DFT results

crystal; space group; functional; electronic density of states near the Fermi level (within about 0.2 eV) [states/eV per atom]
Sr2PtCd; R3m, no. 160; rMS-RPBEl; 0.603